Simulation summary

crystal & space group & case & observed & theory & theoretical energy band gap [eV] \\
\hline
moissanite-6H (silicon carbide) & - & +2.4% biaxial strain in the (11-20) plane, other dimensions held & unstrained SiC (6H, P63mc): band gap 3.03 eV (0 K, indirect) & GFN1-xTB (tight binding) & 2.17 \\
Si3C2Ge & Imm2 & - & - & PW91 & 0.00 \\
indium gallium aluminum nitride (In4GaAl3N8) & P3m1 & - & - & HSE06@PBE & 1.56 \\
Cd3HgSe2Te2 & P3m1 & - & - & DFT (LDA) & 0.00 \\
Hf3S4Se2 & P-3m1 & - & - & rev-vdW-DF2 & 0.70 \\
hafnium vanadium nitride (HfVN2) & P4/mmm & spins alternating (110) planes & - & hybrid DFT (HSE06) & 0.00 \\
hafnium tin oxide (HfSnO4) & P-3m1 & - & - & GW (G₀W₀@PBE) & 3.74 \\
willemite-II silicon nitride & - & +1% biaxial strain in the (111) plane & unstrained Si3N4 (amorphous): band gap 5.0 eV (stoichiometric) & PBE+D3 & 3.90 \\